DFT results

At the RPA@r2SCAN level, IrLiMgZn in F222, No. 22 (remark: doubtful: the cell and its end members may not have kept one structure) shows an enthalpy of mixing ΔH_mix from the I4/mmm end members MgIrZn2 and MgIrLi2 of -38.81 meV per atom.